DFT results

Q: What does r²SCAN molecular dynamics give for the C PKA in cubic carbon [Fd-3m] (184-atom simulation box at 0 K, one trajectory at recoil energy 35.7 eV, 4 bonded C neighbours, knock-on along [-1 0.19 0] at 47° to the direction towards one of them, C atom 3.5 Å forward along the recoil axis and 0.7 Å off it)?
A: The final N<sub>vac</sub>(C) is 1, the total number of atoms left in interstitial, off-lattice or antisite positions is 2, the number of replacement atoms (excluding antisites) is 0.00 and the final displacement of the primary knock-on atom is 2.6 Å.

Task: estimate the LAK result for face-centered tetragonal indium (geometry optimized at the r²SCAN level).
Answer: Sharvin conductance per unit area through the (001) plane 1.10 ×10¹⁵ S/m², Sharvin conductance per unit area through the (100) plane 0.968 ×10¹⁵ S/m², Sharvin conductance per unit area through the (110) plane 1.05 ×10¹⁵ S/m², Sharvin conductance per unit area through the (101) plane 1.02 ×10¹⁵ S/m² and Sharvin conductance per unit area through the (111) plane 1.03 ×10¹⁵ S/m²

Task: estimate the RPBE//r²SCAN+rVV10 result for the reaction InMe3 → C3H8In* + H* (by C-H scission, on the surface's metal atoms; InMe3 = trimethylindium) on clean TiN(100) surface (1.16 nm² of surface per supercell) (remark: r2SCAN+rVV10 missed its lab check on barriers).
Answer: E<sub>a</sub> from the adsorbed state 1.96 eV and transition-state energy relative to the separated reactants 2.13 eV

Q: What does r²SCAN+rVV10 give for single In atom on free-standing ML 1H-MoTe<sub>2</sub> with one empty Te column (TS for passing through the sheet) (remark: the top is a crossing of two electronic states)?
A: The atom–sheet distance, measured from the sheet's mid-plane is 1.04 Å, the q<sub>Bader</sub>(In) is 0.21 e, the μ_In (Hirshfeld) is 0.28 μB, the total magnetic moment is 3 μB, the nearest-neighbor In–Mo distance is 2.68 Å and the deformation energy of the sheet is 2.52 eV.

Q: What does scalar-relativistic ωB97M-V give for an isolated pair of neutral Tl atoms (lowest electronic state found, head-on collision, by centre-of-mass energy) (remark: not checked against measurements; lacks spin-orbit coupling, which matters here)?
A: The distance of closest approach at 1 eV is 2.266 Å, the distance of closest approach at 3 eV is 2.108 Å, the distance of closest approach at 10 eV is 1.869 Å, the distance of closest approach at 30 eV is 1.620 Å and the distance of closest approach at 100 eV is 1.337 Å.

Q: What does a mean-field microkinetic model on rev-vdW-DF2 (worse than guessing on published processes) give for Rh deposition on a Rh(111) substrate by thermal ALD with sequential CpRh(η2-C2H4)2 and H<sub>2</sub>O<sub>2</sub> exposures (doses: 10 Pa for 2 s then 100 Pa for 10 s, with 5 s purges) (remark: this model missed its lab check; depends on steps whose barriers are unknown; the model has no sink for the precursor's carbon, so any that stays limits growth; rests on which adsorbates are assumed to crowd each other; the precursor may go on decomposing, so the real window may end far lower; the film may be impure)?
A: The onset temperature of the ALD window in a scan from 50 to 400 °C is 200 °C.

Task: estimate the B2GP-PLYP-D3(BJ)//ωB97X-D3(BJ) result for gaseous NiHCl (name: chlorohydridonickel) (remark: not checked against measurements).
Answer: vertical ionization energy 11.19 eV, adiabatic IP (cation undergoes rearrangement) 7.77 eV, vertical first electron affinity 2.74 eV, electron affinity E(optimized neutral) − E(optimized anion) 2.95 eV and vertical detachment energy of the anion 2.98 eV

Task: estimate the r²SCAN+rVV10 result for the reaction Si-C + H2O → Si-OH + H-C of one molecule with one Si-C bond in hybrid organosilica glass (SiCOH) with CH<sub>2</sub> substituted for one in four bridging oxygens (simulation cell Si<sub>32</sub>C<sub>16</sub>O<sub>48</sub>H<sub>32</sub>) (saddle-point configuration for a single 1.86 Å bond chosen for a low saddle-point energy, nearest neighbours 3 O and 1 C for the attacked Si, 2 H and 2 Si for the leaving C, angles to the bond at the latter 110°, 110° and 112°) (remark: the glass is a bond-switching model).
Answer: imaginary frequency ω<sub>i</sub> of the unstable mode in an otherwise rigid glass 1096 cm-1, Si–C distance (attacked atom to leaving atom) 2.28 Å, distance from the molecule-derived O to the attacked Si site 1.78 Å, O–H distance (O from the molecule, H the transferred atom) 1.13 Å and d(C_leaving–H_transferred) 1.47 Å

Task: estimate the optB88-vdW//rev-vdW-DF2 result for the dissociation of adsorbed CHCOH into adsorbed CHCO and H on Cu(111) (remark: the same calculation in rev-vdW-DF2 missed its lab check; a much lower path may exist).
Answer: activation energy from the adsorbed reactant 1.24 eV and apparent activation barrier, referenced to the gas-phase reactant -0.61 eV

Q: What does GGA-PBEsol give for the band of the C-C stretch of CH bonded to two C and Hf (mixed with the bend of CH bonded to two C and Hf; the highest in wavenumber of 3 such; 2 modes per cell) at the reacting site after the step O-H* + Hf(MeCp)2Me(OMe) → O-Hf(MeCp)2(OMe)* + CH4 on OH-terminated α-cristobalite SiO<sub>2</sub>(101) with 4.9 single Si-OH groups per nm² (computational cell 1.6 nm² in area) (remark: not checked against measurements; the product may have lower forms; rough, from few k-points)?
A: The total in-plane IR intensity per cell (both components added) is 38 km/mol.

Task: estimate the r²SCAN+rVV10 result for the reaction Hf(NMe2)4 → C8H23HfN4* + H* (by C-H scission; Hf(NMe2)4 = tetrakis(dimethylamido)hafnium) at a full inhibitor layer of N,N-dimethylaniline (bound by PhNMe2 → C8H10N* + ½ H2; 2.0 per nm²), less one molecule per cell, on clean W(110) (1.48 nm² of surface per supercell).
Answer: q<sub>B</sub>(reacting W, TS) from Bader charge analysis 0.23 e, q<sub>B</sub>(reacting C, TS) from Bader charge analysis 0.15 e and q<sub>B</sub>(reacting H, TS) from Bader charge analysis -0.14 e

Q: What does PBEsol on r²SCAN+rVV10 geometries give for the 6-cation-layer brookite TiO<sub>2</sub>(100) slab in vacuum (HCl adsorbed on both surfaces at 1 per 28 Å² each, indexed to lattice parameters 9.2, 5.4 and 5.1 Å) (remark: not checked against measurements)?
A: The surface energy γ (mean of both faces, relative to the crystal and free HCl at 0 K) is 0.3 J/m² and the mean HCl uptake energy per molecule, relative to the adsorbate-free film (negative if downhill) is -1.179 eV.

Q: What does optB86b-vdW give for a monolayer of MoS<sub>2</sub> atop a polar Ga<sub>2</sub>S<sub>3</sub> monolayer isostructural with α-In<sub>2</sub>Se<sub>3</sub> (2×2 top layer, 30° interlayer rotation, √3×√3 polar bottom layer strained to fit, its intrinsic dipole pointing to MoS<sub>2</sub> above its fourfold side) (remark: not checked against measurements)?
A: The absolute VBM position (referenced to the vacuum above) is -5.691 eV and the conduction band minimum relative to the top vacuum level is -4.353 eV.

Task: estimate the GGA-PBEsol result for polar o-ZrO<sub>2</sub> with 6.25% of the cations replaced by Ga and 1.56% of the O sites left vacant as compensation (biaxially strained (0%) (001) film, one Zr<sub>30</sub>Ga<sub>2</sub>O<sub>63</sub> special quasi-random supercell, monodomain state, direction 1 the long axis and direction 3 the polar axis, with P measured from fluorite) (remark: not checked against measurements).
Answer: piezoelectric tensor component e<sub>33</sub> -1.20 C m⁻², piezoelectric tensor component e<sub>31</sub> -1.06 C m⁻², piezoelectric tensor component e<sub>32</sub> -1.81 C m⁻², piezoelectric tensor component e<sub>15</sub> -0.20 C m⁻² and piezoelectric tensor component e<sub>24</sub> 1.02 C m⁻²

Q: What does scalar-relativistic LDA give for an isolated Rh⁰–In⁰ atom pair (head-on approach along the lowest potential curve found, at the stated c.m. energy) (remark: not checked against measurements)?
A: The distance of closest approach at 1000 eV is 0.703 Å and the distance of closest approach at 3000 eV is 0.507 Å.

Task: estimate the RPBE-D3//r²SCAN+rVV10 result for BCl3 adsorbed on Si(100)-(2×1), with one F on each dimer atom (coverage 0.85 per nm², intact) (remark: not checked against measurements; at best metastable, as a reacted form is lower in r2SCAN+rVV10).
Answer: ΔE<sub>ads</sub> (negative means binding) -0.19 eV

Task: estimate the ωB97X-D3(BJ) result for gaseous VCl (name: vanadium monochloride).
Answer: internuclear separation R(V–Cl) 2.237 Å

Task: estimate the r²SCAN on r²SCAN+rVV10 geometries result for one Ar atom in Si<sub>36</sub>F<sub>8</sub>O<sub>68</sub> model of FSG (SiOF) containing 7 atom % F (site of lowest insertion energy in one supercell, nearest atom of the unperturbed glass 3.35 Å from its center, tightest contact Ar–O 3.36 Å) (remark: not checked against measurements; the glass is a bond-switching model).
Answer: binding energy of the dissolved species in the host (free gas as zero, negative if bound) -0.09 eV

Q: What does r²SCAN give for an In atom (neighbours O at 2.12, 2.13, 2.14, 2.17 and 2.20 Å; nearest metal Zn at 3.12 Å; 5.33 Å from the defect) at an O vacancy (charge +1; the missing O was bonded to 1 Ga and 2 Zn; nearest metals Ga at 1.9 Å, Zn at 2.3 Å, Zn at 2.3 Å, Zn at 3.1 Å and In at 3.7 Å) in amorphous InGaZnO<sub>4</sub> with a low mass density of 5.24 g cm⁻³ (remark: not checked against measurements; a learned potential made the glass; this method's Ga and In couplings were 30 to 70% too small in two measured radicals; the isotropic part lacks core polarization; this form is never the stable one in HSE06)?
A: The ¹¹⁵In isotropic hyperfine coupling constant is 157 MHz, the ¹¹⁵In hyperfine interaction along the principal axis of weakest coupling is 155 MHz, the second-strongest principal hyperfine coupling to the indium-115 nucleus is 155 MHz and the principal value of A(¹¹⁵In) with the largest magnitude is 161 MHz.

Task: estimate the B2GP-PLYP-D3(BJ)//ωB97X-D3(BJ) result for the gas-phase dissociative ionization e⁻ + InF3(SMe2) → InF3⁺ + Me2S + 2 e⁻ (remark: not checked against measurements).
Answer: reaction threshold energy from thermochemistry at 0 K 14.53 eV

Task: estimate the rev-vdW-DF2//r²SCAN+rVV10 result for Ni(100) slab, initially bare, with S surface coverage of 8.3 atoms per square nanometre (periodic surface cell, 0.96 nm² in area) (remark: its electronic state is in doubt; r2SCAN+rVV10 missed its lab check on level shifts).
Answer: electron work function 5.26 eV and ΔΦ relative to the unmodified surface 0.07 eV

Task: estimate the HSE06 on r²SCAN geometries result for an O atom (bonded to 4 Zn; 3.80 Å from the defect) at interstitial H (charge +1; as a hydroxyl; nearest metals Zn at 2.3 Å, Zn at 2.4 Å, Zn at 2.5 Å, Zn at 2.7 Å and Zn at 2.7 Å) in Ga-Zn-O in the amorphous phase (Ga:Zn at. ratio 1:5) (remark: such values missed their lab check; a learned potential made the glass; includes a lasting rearrangement of the glass).
Answer: electric quadrupole coupling constant C_Q of the O-17 nucleus 2.29 MHz

Task: estimate the binary-encounter-Bethe (BEB) theory on Hartree-Fock orbitals with an ωB97M-V threshold result for gaseous ZrMeF (name: fluoro(methyl)zirconium) (remark: not checked against measurements; Hartree-Fock's electronic state may differ from DFT's; a ground state's spin is unsure).
Answer: total electron-impact ionization cross section at the peak 9.07 Å² and electron ionization (EI) cross-section peak energy 72 eV

Q: What does transition-state theory on rev-vdW-DF2//r²SCAN+rVV10 (no better than guessing on published processes) give for the initial uptake of tricarbonyl(trimethylenemethane)ruthenium after the inhibitor trimethylamine (100 Pa; a full layer wherever it stays) on Ru(0001) (bare) versus SiOCH, represented by methylated amorphous SiO<sub>2</sub> with 2.8 Si–CH<sub>3</sub> and 1.4 OH per nm² (P<sub>prec</sub> = 10 Pa) (remark: this method missed its lab check on sticking probabilities; first steps on ideal surfaces, not a film's selectivity; one patch of a glass that a learned potential made; the slab may have a lower form; this approach missed its lab check on selectivity; uptake on Ru(0001) is rough; uptake on SiOCH may be too low)?
A: The log10 of the uptake rate ratio of Ru(0001) to SiOCH at 150 °C is -3.1.